DFT results

Formula  Symmetry  Case  Theory  Result
Sn4Ge3  P1, No. 1  neutral vacancy on the Ge sublattice (site 5 of 6), 28-site supercell  rev-vdW-DF2  density of states within about 0.4 eV of the Fermi level 0.321 states/eV per atom
La2Pd2Pb  P4/mbm  Al substituting for Pb, 1 in 6  r²SCAN+SOC  density of states within about 0.4 eV of the Fermi level 0.565 states/eV per atom
MnCoPtZn  F-43m, No. 216  Ga atom occupying a Co lattice site, 1 out of 8  DFT-r2SCAN  density of states within about 0.4 eV of the Fermi level 0.515 states/eV per atom; spin polarisation near the Fermi level -26.14 %; largest spin moment on one atom 3.705 μB
ZrPtSe2Te2  P-3m1, No. 164  neutral vacancy on the Te sublattice, 24-site supercell  rVV10  density of states within about 0.4 eV of the Fermi level 0.410 states/eV per atom
MoAl4  Cm  Bi substituting for Al (site 1 of 7), 2.08% Bi  DFT-HSE06  density of states within about 0.4 eV of the Fermi level 0.180 states/eV per atom
TaWCr4  F-43m, No. 216  -  DFT-HSE06  density of states within about 0.4 eV of the Fermi level 0.859 states/eV per atom
Mo6IrCu  Pm-3, No. 200  -  DFT-r2SCAN  density of states within about 0.4 eV of the Fermi level 0.973 states/eV per atom
V2RhGa  I4/mmm, No. 139  -  r²SCAN+SOC  density of states within about 0.4 eV of the Fermi level 0.667 states/eV per atom